DFT results

hexagonal HfTa$_{2}$ in #194 by r2SCAN → CIELAB lightness L* 80, CIELAB red-green coordinate a* 1, b* -2, metric chroma C*$_{ab}$ 2
rhombohedral Zn$_{2}$Ga$_{4}$Al in #166 by r2SCAN → CIELAB lightness L* 97, CIELAB red-green coordinate a* 0.00, b* 1, metric chroma C*$_{ab}$ 1
cubic Ni$_{2}$ZnSi in #225 by r2SCAN → CIELAB lightness L* 64, CIELAB red-green coordinate a* 11, b* -11, metric chroma C*$_{ab}$ 16
monoclinic Sc$_{4}$BiSbSe$_{2}$ in #10 by r2SCAN → CIELAB lightness L* 67, CIELAB red-green coordinate a* -2, b* -3, metric chroma C*$_{ab}$ 4
orthorhombic Sr$_{2}$In$_{3}$ in #64 by r2SCAN → CIELAB lightness L* 82, CIELAB red-green coordinate a* 0.00, b* 3, metric chroma C*$_{ab}$ 3
hexagonal SrPt$_{6}$Ga$_{4}$ in #187 by r2SCAN → CIELAB lightness L* 79, CIELAB red-green coordinate a* 2, b* 1, metric chroma C*$_{ab}$ 2
cubic Nb$_{3}$Al$_{3}$C in #227 by r2SCAN → CIELAB lightness L* 77, CIELAB red-green coordinate a* -1, b* 4, metric chroma C*$_{ab}$ 4
cubic VMnRuAl in #216 by r2SCAN → CIELAB lightness L* 80, CIELAB red-green coordinate a* 2, b* 5, metric chroma C*$_{ab}$ 5